First-principles data

With optB86b-vdW, we obtain for a parallel bilayer of InSe in AbbA BccB stacking (under a vertical pressure of 0.5 GPa, sites lettered from the bottom, anions in capitals) (remark: not checked against measurements) an electrostatic potential of the top vacuum region relative to the bottom one of -11.4 mV, an interlayer shear phonon frequency with the layers treated as rigid of 14.8 cm^-1, an interlayer breathing mode of rigid layers of 26.4 cm^-1 and an avg. ESP at upper-layer atoms minus avg. ESP at lower-layer atoms of -11.8 mV. Calculations on an antiparallel bilayer of boron phosphide on WS2 midway between AbA Ba and AbA Cb stacking (stacking sequence read from the bottom up, capital letters denote anions, lattice-matched by strain) with optB86b-vdW (remark: not checked against measurements) yield an electrostatic potential of the top vacuum region relative to the bottom one of 147.6 mV. Calculations on a 5-layer stack of WS2 in AbA CaC AbA BcB CbC stacking (site letters run upward through the stack, cations lowercase and anions uppercase) with HSE06-D3(BJ) on r2SCAN+rVV10 geometries (remark: not checked against measurements) yield an electrostatic potential of the top vacuum region relative to the bottom one of -50.8 mV and a 2D polarization Pz (+z upward, normal to the layers) of -0.450 pC/m. Calculations on monolayer WS2 sandwiched between two MoS2 monolayers in the AbA BaB AbA configuration (stacking sequence read from the bottom up, capital letters denote anions, lattice-matched by strain) with HSE06-D3(BJ) on r2SCAN+rVV10 geometries (remark: not checked against measurements) yield an electrostatic potential of the top vacuum region relative to the bottom one of 0.0 mV and a 2D polarization Pz (+z upward, normal to the layers) of 0.000 pC/m. Calculations on a parallel heterobilayer of ZrS2 on GaSe with AbbA CaB stacking (stacking sequence read from the bottom up, capital letters denote anions, lattice-matched by strain) with optB86b-vdW (remark: not checked against measurements) yield an electrostatic potential of the top vacuum region relative to the bottom one of -3.3 mV, an interlayer shear phonon frequency with the layers treated as rigid of 12.6 cm^-1 and an interlayer breathing mode of rigid layers of 31.5 cm^-1. Calculations on a bilayer of MoSSe (S-Mo-Se from the bottom) on WSe2 in AbA AbA stacking (stacking sequence read from the bottom up, capital letters denote anions, lattice-matched by strain) with HSE06-D3(BJ) on r2SCAN+rVV10 geometries (remark: not checked against measurements) yield an electrostatic potential of the top vacuum region relative to the bottom one of 736.0 mV. With HSE06-D3(BJ) on r2SCAN+rVV10 geometries, we obtain for 4L MoS2 (AbA/BcB/CbC/AcA) (site letters run upward through the stack, cations lowercase and anions uppercase) (remark: not checked against measurements) an electrostatic potential of the top vacuum region relative to the bottom one of 0.0 mV and a 2D polarization Pz (+z upward, normal to the layers) of 0.000 pC/m. With HSE06-D3(BJ) on r2SCAN+rVV10 geometries, we obtain for a bilayer of H-WSTe (Te-W-S from the bottom) on MoSe2 in AbA BcB stacking (sites lettered from the bottom, anions in capitals, strained to a common lattice) (remark: not checked against measurements) an electrostatic potential of the top vacuum region relative to the bottom one of -1430.8 mV. Calculations on a bilayer of PtSSe (S-Pt-Se from the bottom) on H-MoTe2 midway between AbA BcA and AbA CaB stacking (stacking sequence read from the bottom up, capital letters denote anions, lattice-matched by strain) with HSE06-D3(BJ) on r2SCAN+rVV10 geometries (remark: not checked against measurements) yield an electrostatic potential of the top vacuum region relative to the bottom one of 539.1 mV. Calculations on a parallel bilayer of WSe2 in AbA BcB stacking (under a vertical pressure of 4 GPa, sites lettered from the bottom, anions in capitals) with optB86b-vdW (remark: not checked against measurements) yield an electrostatic potential of the top vacuum region relative to the bottom one of -97.0 mV, an interlayer shear phonon frequency with the layers treated as rigid of 23.3 cm^-1, an interlayer breathing mode of rigid layers of 40.8 cm^-1, a ΔEVB at K (two highest valence bands) of 118 meV and an avg. ESP at upper-layer atoms minus avg. ESP at lower-layer atoms of -93.5 mV. With HSE06-D3(BJ) on r2SCAN+rVV10 geometries, we obtain for single-layer ZrS2 capped with an oppositely oriented HfS2 monolayer in the AbC AcB arrangement (stacking sequence read from the bottom up, capital letters denote anions, lattice-matched by strain) (remark: not checked against measurements) an electrostatic potential of the top vacuum region relative to the bottom one of 35.2 mV. With optB86b-vdW, we obtain for a bilayer van der Waals heterostructure of PtS2 on H-MoTe2 in the antiparallel AbA AcB configuration (stacking sequence read from the bottom up, capital letters denote anions, lattice-matched by strain) (remark: not checked against measurements) an electrostatic potential of the top vacuum region relative to the bottom one of -164.4 mV.